Calculated properties

- amorphous Ga2O3, O atom (bonded to 3 Ga; 2.25 Å from the defect) at interstitial H (charge +1; as a hydroxyl; nearest metals Ga at 2.3 Å, Ga at 2.3 Å, Ga at 2.8 Å, Ga at 2.8 Å and Ga at 3.2 Å): r2SCAN (remark: such values missed their lab check; a learned potential made the glass) ¹⁷O quadrupolar coupling constant C_Q 6.52 MHz, quadrupole asymmetry parameter η 0.20
- amorphous indium-zinc oxide (1:1 In:Zn), In atom (bonded to 6 O; 3.81 Å from the defect) at interstitial H (charge -1; as a hydroxyl; nearest metals In at 2.6 Å, In at 2.6 Å, Zn at 2.7 Å, In at 2.7 Å and In at 2.9 Å): r2SCAN (remark: not checked against measurements; a learned potential made the glass; it may ionize in a larger cell; metals trap two of the electrons, and in HSE06 such forms are almost never as stable as charge +1; without the cell's charged background, about 0.2 eV higher per unit of positive charge; with the core hole its sign may differ) initial-state In 1s binding energy relative to the average for indium in the defect-free film 0.04 eV, initial-state contribution to the In 1s binding energy shift, referenced to the same atom with no defect present -0.06 eV
- reaction Ru(C2H5)Cp(CO)2* → Ru(C2H4)Cp(CO)2* + H* on Ru(0001) precovered with 5.0 O per nm², slab area 1.59 × 10⁻¹⁴ cm² per cell: harmonic transition-state theory on RPBE//rev-vdW-DF2 (remark: may be too fast, as any rise to the separated fragments isn't counted) log10 of the probability of reaction per impinging gas molecule at 300 °C, provided the layer does not block it -19.8
- rutile-phase TiO2, film orientation: (111), strain: 25% of full match to WO2, space group: C2/c, axes: ideal rutile cell with a ≤ b, single domain, temperature: 0 K, fixed strain: PBEsol (remark: the same calculation in r2SCAN+rVV10 missed its lab check; undoped rutile TiO2 comes out much too soft) static relative permittivity ε_r (lowest principal value) 146, second-largest eigenvalue of the total (electronic + ionic) dielectric tensor 202, maximum principal static relative permittivity 510
- NiAs-type NiBi: HSE06 (remark: not checked against measurements) ballistic conductance per unit area across the (0001) plane 0.777 ×10¹⁵ S/m², ballistic conductance per unit area across the (10-10) plane 0.809 ×10¹⁵ S/m², ballistic conductance per unit area across the (11-20) plane 0.834 ×10¹⁵ S/m², ballistic conductance per unit area across the (10-11) plane 0.787 ×10¹⁵ S/m², ballistic conductance per area, mean over all planes 0.788 ×10¹⁵ S/m²
- surface reaction C5H5* + O* → cyclo[CCHCHCHCH]* + OH* over W(110): harmonic transition-state theory on optB88-vdW//rev-vdW-DF2 (remark: the same calculation in rev-vdW-DF2 missed its lab check on barriers) 200 °C forward rate constant per site at unit coverages, log10(k/s⁻¹) -1.6, 300 °C forward rate constant per site at unit coverages, log10(k/s⁻¹) 1.0, 400 °C forward rate constant per site at unit coverages, log10(k/s⁻¹) 2.8, log10(k_rev/s⁻¹) at 300 °C, per site at unit coverages 9.9
- surface reaction CH3C(CH)NC* + O* ⟶ CH3C(C)NC* + OH* on the Ni(111) slab: r2SCAN+rVV10//rev-vdW-DF2 (remark: not checked against measurements) reaction energy at infinite separation of the adsorbed species -0.07 eV
- hydrogenated amorphous SiCN with 39 atomic percent hydrogen (simulated as Si36N22C28H54), reaction Si-N + H2S → Si-SH + H-N of one molecule with one Si-N bond, a single 1.75 Å bond taken as typical, Si under attack has 1 Si–N and 3 Si–C bonds, leaving N bridges 3 Si with angles of 119° and 143° to the attacked bond: transition-state theory on r2SCAN+rVV10 (remark: not checked against measurements; the glass is a bond-switching model; no tunnelling or back reaction) log10 of the pre-exponential factor in s⁻¹ at 900 °C, including the zero-point contribution 12.3
- reaction NH* + O* → OH* + N* on Al-terminated γ-TiAl(110): r2SCAN+rVV10//rev-vdW-DF2 (remark: the same calculation in rev-vdW-DF2 missed its lab check; the slab's lower magnetic state isn't used) E_a relative to separately adsorbed reactants 1.30 eV
- isolated neutral Mo–Pt diatomic system, lowest-energy state found, with respect to the isolated atoms: scalar-relativistic PBE0 (remark: not checked against measurements; lacks spin-orbit coupling, which matters here) interatomic potential at 1.8 Å 1.791 eV, interatomic potential at 2 Å -1.589 eV, interatomic potential at 2.2 Å -2.509 eV
- wurtzite-type GaN with indium substituted on 8.33% of the cation sites, (0001) film, -3% biaxial strain, one Ga44In4N48 SQS: PBEsol (remark: not checked against measurements) lattice parameter a 3.115 Å, unit-cell edge c 5.311 Å
- the gas-phase dissociation Mo(CO)4(PMe3) → Mo(CO)4 + PMe3: r2SCAN-D4//ωB97X-D3(BJ) (remark: not checked against measurements) BDE at 0 K 1.88 eV
- a free-standing (-111) film of 6 cation layers cut from monoclinic (P21/c) HfO2, 2×1 cell, bare, doped with 2 Al for Hf and 1 O vacancy per 87 Å² cell, dopants in the second cation layer: r2SCAN+rVV10 (remark: this method missed its lab check) dopant site energy relative to the mid-film position (negative = more stable) -0.211 eV per Al
- gaseous MoO2I2, name: diiododioxomolybdenum: CCSD(T)//ωB97X-D3(BJ) (remark: not checked against measurements; probably a little low, as the bonds to iodine come out too short) EA_v 2.21 eV, anion vertical electron detachment energy (VEDE) 2.97 eV
- hexagonal Al5W (P6322, hexagonal), migration of a lattice Al atom into a neighboring V_Al site, 2b → 2d atomic jump on the aluminum sublattice, length 2.81 Å, vector (0.33, 0.67, 0) in units of the cell vectors: PBEsol (remark: not checked against measurements) energy barrier E_b 0.39 eV, reverse migration barrier 0.54 eV
- P42/mnm SnO2 containing 5.7×10²⁰ W atoms/cm³ in place of 2.08% of the Sn atoms, neutral dopants in a periodic supercell, undoped r2SCAN lattice parameters, without SOC: LAK on r2SCAN geometries (remark: not checked against measurements) mean energy of the minority-spin W d level in the conduction band (above the valence band edge) 3.84 eV, bottom of the minority-spin W d level in the conduction band (above the valence band edge) 3.65 eV, top of the minority-spin W d level in the conduction band (above the valence band edge) 4.02 eV, electron filling of the minority-spin tungsten d level within the conduction band 0.0 %, share on W of the minority-spin W d level in the conduction band 64 %
- amorphous InGaZnO_x (In/Ga/Zn molar ratio 2/2/1), Zn atom (bonded to 3 O; 2.95 Å from the defect) at interstitial H (charge -1; as a hydroxyl; nearest metals Ga at 2.4 Å, Zn at 2.4 Å, Ga at 2.6 Å, In at 2.8 Å and Zn at 2.9 Å): r2SCAN (remark: such values missed their lab check; a learned potential made the glass; it may ionize in a larger cell; metals trap two of the electrons, and in HSE06 such forms are almost never as stable as charge +1) ⁶⁷Zn NMR quadrupolar coupling parameter C_Q 47.1 MHz, quadrupole asymmetry parameter η 0.63
- gas-phase dissociative electron attachment e⁻ + AsH2(iPr) → AsH2 + iPr⁻: PBE0-D3(BJ)//ωB97X-D3(BJ) (remark: not checked against measurements) thermodynamic threshold energy at 0 K 2.77 eV
- free-standing (0001) film of 4 cation layers cut from hexagonal (P-3m1) La2O3, 3.9 × 3.9 × 6.1 Å cell setting, 2×2 lateral supercell, uptake of 5 H2O per 53 Å² of each surface: one-shot HSE06 on r2SCAN+rVV10 orbitals and geometries (remark: the same calculation in r2SCAN+rVV10 missed its lab check; the film left that phase as it relaxed, and what it became depends on the search; the phase may yet survive in DFT) binding energy per adsorbed H2O relative to the pristine film (negative for favorable binding) -1.094 eV
- Mo–CH3 bond cleavage in adsorbed Mo(CH3), giving Mo* + CH3*, on Mo(110): harmonic transition-state theory on optB88-vdW//rev-vdW-DF2 (remark: the same calculation in rev-vdW-DF2 missed its lab check on barriers) log10(k_f/s⁻¹) at 200 °C 11.9, log10(k_f/s⁻¹) at 300 °C 12.0, log10(k_f/s⁻¹) at 400 °C 12.1, log10(k_rev/s⁻¹) at 300 °C, per site at unit coverages 8.6
- LiMgAuSn (F-43m), r2SCAN structure: HSE06 + Boltzmann transport with a constant mean free path (remark: the same calculation in r2SCAN missed its lab check; the lattice has imaginary phonons at 295 K in one or more functionals) low-field Hall coefficient R_0 at T = 295 K 1.56 ×10⁻¹⁰ m³/C
- amorphous In-Zn oxide (In:Zn = 5:1), O atom (bonded to 3 In and 1 Zn at 1.95 to 2.43 Å), defect-free, quenched sample 1: r2SCAN (remark: such values missed their lab check; a learned potential made the glass) ¹⁷O quadrupolar coupling constant C_Q 3.79 MHz, quadrupole asymmetry parameter η 0.46
- hydrolysis of the Ge–H bond in the germanium cluster model Ge(GeH3)(OH)2–H in aqueous solution, microsolvated by 3 additional waters, in pure water, associative channel: LC-ωPBE-D3(BJ)/SMD//B3LYP-D4 (remark: this method missed its lab check; in ωB97M-V/SMD it lies below a neighboring minimum, so is no barrier from that side) free energy of TS1 with respect to the isolated reactants at 25 °C (Ge–O formation with 2 H transfers) 92.2 kJ mol⁻¹
- SiHCl3 adsorbed on Si-terminated CoSi2(111): rev-vdW-DF2 d_Cl–Si of the adsorbed species 2.05 Å, d_Si–H of the adsorbed species 1.48 Å